{"formula": "orthorhombic CsErCdTe3 (cesium erbium cadmium telluride)", "sg": "No. 63", "case": "substitutional F on the Te site (F_Te), site 8f at 0 0.38 0.54", "xc": "r2SCAN+rVV10 with HSE06 band edges", "remark": "further charges may be stable; 4f levels left out", "(+/-) level relative to the valence band maximum [eV]": 1.25, "(+/-) level's depth below the conduction band minimum [eV]": 0.95}
{"formula": "cubic ZnBe3Te4 (zinc beryllium telluride)", "sg": "No. 215", "case": "substitutional Cr on the Zn site (Cr_Zn)", "xc": "HSE06", "(+/0) level relative to the valence band maximum [eV]": 0.01, "(+/0) level's depth below the conduction band minimum [eV]": 2.71, "(0/-) level relative to the valence band maximum [eV]": 1.39, "(0/-) level's depth below the conduction band minimum [eV]": 1.33}
{"formula": "cubic ordered In0.875Al0.125P", "sg": "No. 216", "case": "substitutional Mg on the In site (Mg_In), site 24g at 0.0 0.25 0.25", "xc": "r2SCAN+rVV10 with HSE06 band edges", "(0/-) level relative to the valence band maximum [eV]": 0.06, "(0/-) level's depth below the conduction band minimum [eV]": 1.64}
{"formula": "Bi4NbO8Br", "sg": "Pbcn", "case": "O vacancy, site 8d at 0.09 0.43 0.81", "xc": "r2SCAN with HSE06 band edges", "remark": "further charges may be stable; By its imaginary polar vibration the perfect crystal would distort at 0 K, and these numbers are for the undistorted form", "(2+/+) level relative to the valence band maximum [eV]": 2.77, "(2+/+) level's depth below the conduction band minimum [eV]": 0.02, "(+/0) level relative to the valence band maximum [eV]": 2.79, "(+/0) level's depth below the conduction band minimum [eV]": 0.00}
{"formula": "triclinic Pr3Rb3P4S16", "sg": "No. 2", "case": "vacant Pr site (Va_Pr), site 2i at 0.25 0.47 1.0", "xc": "r2SCAN+rVV10 with HSE06 band edges", "remark": "further charges may be stable; 4f levels left out", "(3+/+) level relative to the valence band maximum [eV]": 0.26, "(3+/+) level's depth below the conduction band minimum [eV]": 3.01, "(+/-) level relative to the valence band maximum [eV]": 1.05, "(+/-) level's depth below the conduction band minimum [eV]": 2.22, "(-/2-) level relative to the valence band maximum [eV]": 1.78, "(-/2-) level's depth below the conduction band minimum [eV]": 1.49}
{"formula": "beta-Si3N4", "sg": "P63/m", "case": "N vacancy, site 2c at 1/3 2/3 0.25", "xc": "DD-RSH-CAM", "remark": "further charges may be stable", "(2-/3-) level relative to the valence band maximum [eV]": 6.15, "(2-/3-) level's depth below the conduction band minimum [eV]": 0.77}
{"formula": "orthorhombic MoO3 (molybdenum oxide)", "sg": "No. 33", "case": "vacant O site (Va_O), site 4a at 0.25 0.77 0.54", "xc": "HSE06", "remark": "further charges may be stable", "(2+/+) level relative to the valence band maximum [eV]": 2.57, "(2+/+) level's depth below the conduction band minimum [eV]": 0.51}
{"formula": "scheelite-type MoSrO4", "case": "substitutional C on the O site (C_O)", "xc": "r2SCAN with HSE06 band edges", "remark": "further charges may be stable", "(4+/3+) level relative to the valence band maximum [eV]": 2.01, "(4+/3+) level's depth below the conduction band minimum [eV]": 3.23, "(3+/2+) level relative to the valence band maximum [eV]": 2.24, "(3+/2+) level's depth below the conduction band minimum [eV]": 3.01, "(2+/+) level relative to the valence band maximum [eV]": 2.93, "(2+/+) level's depth below the conduction band minimum [eV]": 2.31}
{"formula": "diamond-cubic Ge", "sg": "No. 227", "case": "substitutional P next to substitutional Sb (P_Ge–Sb_Ge)", "xc": "r2SCAN", "(2+/0) level relative to the valence band maximum [eV]": 0.23}
{"formula": "orthorhombic SrSnO3 (strontium tin oxide)", "sg": "No. 63", "case": "substitutional La on the Sr site (La_Sr)", "xc": "HSE06", "(+/0) level relative to the valence band maximum [eV]": 4.09, "(+/0) level's depth below the conduction band minimum [eV]": 0.03}
{"formula": "monoclinic C11H10O3", "sg": "No. 4", "case": "substitutional N on the O site (N_O), site 2a at 0.21 1.0 0.91", "xc": "HSE06", "(0/-) level relative to the valence band maximum [eV]": 1.60, "(0/-) level's depth below the conduction band minimum [eV]": 1.05}
{"formula": "monoclinic ZrO2", "case": "substitutional Ca on the Zr site next to substitutional La on the Zr site (Ca_Zr–La_Zr)", "xc": "PBE0", "remark": "the host may rearrange around Ca_Zr–La_Zr(+2); the host may rearrange around Ca_Zr–La_Zr(0)", "(2+/0) level relative to the valence band maximum [eV]": 0.73}
{"formula": "c-Zr3N4", "sg": "No. 220", "case": "substitutional Si on the N site (Si_N)", "xc": "HSE06", "remark": "further charges may be stable", "(3+/+) level relative to the valence band maximum [eV]": 1.08, "(3+/+) level's depth below the conduction band minimum [eV]": 0.48, "(+/-) level relative to the valence band maximum [eV]": 1.37, "(+/-) level's depth below the conduction band minimum [eV]": 0.19}
{"formula": "diamond cubic Si", "case": "substitutional Ga next to substitutional In (Ga_Si–In_Si)", "xc": "r2SCAN", "(0/-) level relative to the valence band maximum [eV]": 0.40, "(-/2-) level relative to the valence band maximum [eV]": 0.86}
{"formula": "orthorhombic Mo3Lu2O12", "case": "vacant Lu site (Va_Lu)", "xc": "r2SCAN with HSE06 band edges", "(2+/0) level relative to the valence band maximum [eV]": 1.82, "(2+/0) level's depth below the conduction band minimum [eV]": 3.66, "(2-/3-) level relative to the valence band maximum [eV]": 2.77, "(2-/3-) level's depth below the conduction band minimum [eV]": 2.71}
{"formula": "orthorhombic SrZnO2 (strontium zinc oxide)", "sg": "No. 62", "case": "vacant O site (Va_O), site 4c at 0.05 0.25 0.74", "xc": "HSE06", "remark": "further charges may be stable", "(2+/+) level relative to the valence band maximum [eV]": 2.28, "(2+/+) level's depth below the conduction band minimum [eV]": 1.55, "(+/0) level relative to the valence band maximum [eV]": 2.51, "(+/0) level's depth below the conduction band minimum [eV]": 1.32}